DFT results

Q: What does the study of a defect in DD-RSH-CAM (with r²SCAN+rVV10's lattice and size correction) give for interstitial N in Tl2GeTeO6 in R3?
A: The DD-RSH-CAM donor ionization energy is 3.49 eV, the defect acceptor ionization energy E_A − E_V from DD-RSH-CAM is 2.23 eV and the distance of the deepest charge transition level from the closer band edge, calculated with DD-RSH-CAM is 1.74 eV.

Task: estimate the r²SCAN result for tetragonal Pb4Zr3TiO12 in I4mm, No. 107.
Answer: ΔE_f -2.65 eV/atom

Q: What does r²SCAN give for half-Heusler ScPtSb in F-43m, No. 216?
A: The ΔE_f is -1.31 eV/atom.

Task: estimate the G₀W₀@r²SCAN (with r²SCAN's spin-orbit coupling added) result for cubic LiZnN in F-43m, No. 216.
Answer: calculated smallest direct gap from G0W0 with spin-orbit coupling 1.99 eV and calculated difference between the direct and fundamental band gaps (G0W0+SOC) 0.00 eV

Q: What does r²SCAN give for the tetragonal MgIn2GeN4(1 0 2) surface in I-42m, No. 121?
A: The surface energy σ is 1.73 J m-2.

Task: estimate the r²SCAN result for orthorhombic Lu3B5O12 in Pmna, No. 53.
Answer: hole polaron level above the VBM 2.14 eV, E_ST (hole) 0.96 eV and O-centered hole polaron level depth 2.14 eV

Task: estimate the r²SCAN result for the (110) surface of Co2TiGe in Fm-3m.
Answer: molecular NH3 adsorption energy (DFT, r2SCAN) -1.20 eV

Q: What does r²SCAN give for the orthorhombic Sr3SnH2(1 3 1) surface in Cmcm, No. 63 (remark: perhaps lowered by a distortion)?
A: The surface energy σ is 0.59 J m-2.

Q: What does r²SCAN give for tetragonal SrRh4Zn8 in I4/mmm, No. 139?
A: The ΔE_f is -0.40 eV/atom.

Task: estimate the r²SCAN+U+rVV10 result for rhombohedral SrNi4O8 in R-3m, No. 166.
Answer: largest local moment 1.68 μ_B, μ_0M 0.00 T and lowest energy among non-FM spin configurations, referenced to FM -3 meV per magnetic atom

Task: estimate the r²SCAN result for Sr2Pb(AsO4)2 in R-3m.
Answer: ΔE_f -2.16 eV/atom

Task: estimate the HSE result for monoclinic LaB3O6 in C2/c, No. 15.
Answer: calculated minimum direct band gap 7.46 eV and calculated electronic band gap E_g with SOC included 7.46 eV